Q: What does r2SCAN+rVV10 give for cubic Si(110) with a tetragonal BaTiO3(110) overlayer, coincidence cell 2?
A: The work of separation is 1.92 J/m², the shortest distance across is 1.69 Å and the interface dipole is -1.29 eV.

Q: What does r2SCAN+rVV10 give for the Sr-terminated SrHfO3(101) (orthorhombic perovskite structure)/In(101) interface (remark: this method failed a lab check: a work of adhesion's change between two substrates)?
A: The work of separation is 0.770 J/m², the work of adhesion (at most twice the metal's surface energy) is 0.770 J/m² and the contact angle is 60.7 degrees.

Task: estimate the r2SCAN+rVV10 result for brownmillerite Ca2Al2O5(110) with a hexagonal Ta2AlC(0001) overlayer (remark: this method failed a lab check: work of separation).
Answer: work of separation 1.47 J/m²

Task: estimate the r2SCAN+rVV10 result for tetragonal FeNi(001) with an orthorhombic TiSi(210) overlayer, coincidence cell 2.
Answer: work of separation 4.47 J/m², shortest distance across 2.28 Å and contact potential -0.0449 eV

Q: What does r2SCAN+rVV10 give for P63/mmc Zr2N2S(10-10) on Cmcm Al2TiO5(011)?
A: The work of separation is 1.02 J/m², the shortest distance across is 2.04 Å and the interface dipole is 0.0495 eV.

Task: estimate the r2SCAN+rVV10 result for I-42m Ag2ZnSnS4(001) on F-43m BN(100).
Answer: work of separation 0.784 J/m², shortest distance across 1.84 Å and interface dipole -0.175 eV

Task: estimate the r2SCAN+rVV10 result for tetragonal ZnSiAs2(110) with an antifluorite Na2O(110) overlayer.
Answer: work of separation 1.68 J/m², shortest distance across 1.68 Å and interface dipole -3.40 eV

Q: What does r2SCAN+rVV10 give for rock-salt NbN(100) with a cubic FeCo(110) overlayer?
A: The work of separation is 2.70 J/m², the shortest distance across is 2.22 Å and the contact potential is 1.81 eV.

Task: estimate the r2SCAN+rVV10 result for cubic antiperovskite Sr3BiN(110) with a cubic InAs(110) overlayer.
Answer: work of separation 0.604 J/m², shortest distance across 3.05 Å and interface dipole 2.11 eV

Q: What does r2SCAN+rVV10 give for body-centered cubic W(110) with an orthorhombic YSi(010) overlayer?
A: The work of separation is 2.66 J/m², the shortest distance across is 2.51 Å and the contact potential is -2.50 eV.

Q: What does r2SCAN+rVV10 give for the LiYF4(101) (scheelite structure)/Cu(111) interface (remark: this method failed a lab check: a work of adhesion's change between two substrates)?
A: The work of separation is 0.440 J/m², the work of adhesion (at most twice the metal's surface energy) is 0.438 J/m² and the contact angle is 140 degrees.

Task: estimate the r2SCAN+rVV10 result for P213 PtAl(100) on Fm-3m Cu(110), fit 4.
Answer: work of separation 3.01 J/m², shortest distance across 2.32 Å and contact potential -0.00192 eV

Q: What does r2SCAN+rVV10 give for Pnma MoO3(100) on P-3m1 Hf2N2S(0001)?
A: The work of separation is 0.478 J/m², the shortest distance across is 2.20 Å and the interface dipole is 1.38 eV.

Task: estimate the r2SCAN+rVV10 result for tetragonal LaCuOSe(101) with an orthorhombic CdP2(110) overlayer.
Answer: work of separation 0.701 J/m², shortest distance across 2.24 Å and interface dipole 0.214 eV

Task: estimate the r2SCAN+rVV10 result for monoclinic TaON(100) with a monoclinic YTaO4(001) overlayer, coincidence cell 2.
Answer: work of separation 2.41 J/m², shortest distance across 2.13 Å and interface dipole -1.17 eV

Task: estimate the r2SCAN+rVV10 result for the ZnTiO3(10−14) (ilmenite structure)/Ag(111) interface (remark: this method failed a lab check: a work of adhesion's change between two substrates).
Answer: work of separation 0.780 J/m², work of adhesion (at most twice the metal's surface energy) 0.776 J/m² and contact angle 112 degrees

Task: estimate the r2SCAN+rVV10 result for tetragonal MnGa(001) with a cubic RuAl(100) overlayer.
Answer: work of separation 4.45 J/m² and shortest distance across 2.40 Å

Q: What does r2SCAN+rVV10 give for calcium ferrite-type SrIn2O4(001) with a cubic SrS(100) overlayer?
A: The work of separation is 0.825 J/m², the shortest distance across is 2.45 Å and the interface dipole is -0.485 eV.

Task: estimate the r2SCAN+rVV10 result for hexagonal Nb2GaC(0001) with a B2 ThTe(111) overlayer.
Answer: work of separation 2.78 J/m², shortest distance across 2.92 Å and contact potential -1.51 eV

Task: estimate the r2SCAN+rVV10 result for Fm-3m Rh(100) on C2/m Ni3Sn4(100).
Answer: work of separation 3.90 J/m², shortest distance across 2.50 Å and contact potential 0.703 eV

Task: estimate the r2SCAN+rVV10 result for α-Ge3N4(10-10) with an orthorhombic LaYO3(100) overlayer.
Answer: work of separation 2.27 J/m², shortest distance across 1.75 Å and interface dipole -1.24 eV

Q: What does r2SCAN+rVV10 give for orthorhombic CsCuO(010) with a tetragonal Ba4As2O(101) overlayer, coincidence cell 3?
A: The work of separation is 0.639 J/m², the shortest distance across is 2.58 Å and the interface dipole is 1.32 eV.

Task: estimate the r2SCAN+rVV10 result for cubic ScN(100) with a tetragonal MgF2(100) overlayer.
Answer: work of separation 0.689 J/m², shortest distance across 2.16 Å and interface dipole 1.07 eV

Task: estimate the r2SCAN+rVV10 result for delafossite PtCoO2(01-12) with a TiSi2(001) [Cmcm] overlayer.
Answer: work of separation 2.68 J/m², shortest distance across 1.73 Å and contact potential -0.542 eV